According to GFN1-xTB (tight binding), Mo3ReS4Se4 (P3m1, trigonal) (remark: doubtful: it relaxed to a cell whose proportions differ from the given one's by over 8%) has a density of states N(E) averaged over approximately E_F ± 0.4 eV of 0.371 states/eV per atom.

At the HSE06 level, Pb_W in tungsten digermanide (I4/mmm, tetragonal) (doped with 11.1% lead) shows a density of states N(E) averaged over approximately E_F ± 0.4 eV of 0.217 states/eV per atom.

According to PBEsol, Cr4NiGaS8 (F-43m) has a density of states N(E) averaged over approximately E_F ± 0.4 eV of 0.440 states/eV per atom, a spin polarisation of the electronic states near the Fermi level of 57.56 % and a largest local magnetic moment (spin contribution) of 2.588 μB.

According to PBEsol, Ca_Mg in SrMg2Rh (Cmcm, orthorhombic) (1 in every 16 substituted) has a density of states N(E) averaged over approximately E_F ± 0.4 eV of 0.515 states/eV per atom.

At the BEEF-vdW level, Ta2Pd9Zn (P4/mmm, tetragonal) (remark: doubtful) shows a density of states N(E) averaged over approximately E_F ± 0.4 eV of 0.608 states/eV per atom.

According to rMS-RPBEl, neutral Au_In in Au3In4 (I-43d, cubic) (periodic cell with 28 atoms) (remark: doubtful) has a density of states N(E) averaged over approximately E_F ± 0.4 eV of 0.290 states/eV per atom.

At the PBEsol level, Zr4Mo4CN7 (Pm, monoclinic) shows a density of states N(E) averaged over approximately E_F ± 0.4 eV of 0.396 states/eV per atom.

According to HISS, Sn_Al (site 1 of 2) in Sc9Al3O2 (P-3m1, trigonal) (1 in every 6 substituted) has a density of states N(E) averaged over approximately E_F ± 0.4 eV of 0.734 states/eV per atom.

According to r2SCAN, CoGe2 (Fm-3m) has a density of states N(E) averaged over approximately E_F ± 0.4 eV of 0.477 states/eV per atom.

At the optB88-vdW level, a neutral Zr vacancy (site 4 of 4) in HfZr4Se7Te3 (P3m1) (45-atom cell) shows a density of states N(E) averaged over approximately E_F ± 0.4 eV of 0.371 states/eV per atom.

At the PBEsol level, SrNiSi2 (R3m, rhombohedral) shows a density of states N(E) averaged over approximately E_F ± 0.4 eV of 0.377 states/eV per atom.

At the r2SCAN level, W_Cr in CrCo2Ni9 (P4/mmm, tetragonal) (1 in every 4 substituted) shows a density of states N(E) averaged over approximately E_F ± 0.4 eV of 1.060 states/eV per atom, a spin polarisation of the electronic states near the Fermi level of -46.68 %, a net spin magnetic moment per cell of 42.32 μB and a largest local magnetic moment (spin contribution) of 2.617 μB.

At the PBEsol level, neutral V_Mg in MgY3N (Pm-3m, cubic) (periodic cell with 40 atoms) shows a density of states N(E) averaged over approximately E_F ± 0.4 eV of 0.887 states/eV per atom.

According to HSE06, Hf2ZrW3C6 (C2/m, monoclinic) has a density of states N(E) averaged over approximately E_F ± 0.4 eV of 0.226 states/eV per atom.

At the r2SCAN+D3(BJ)-ATM level, Ag substituting for Pd (site 3 of 3) in La2Pd4GaAs3 (C222) (1 in 12) shows a density of states N(E) averaged over approximately E_F ± 0.4 eV of 0.432 states/eV per atom.

According to HSE06, Sr2MgRh4As3 (C222, orthorhombic) has a density of states N(E) averaged over approximately E_F ± 0.4 eV of 0.404 states/eV per atom.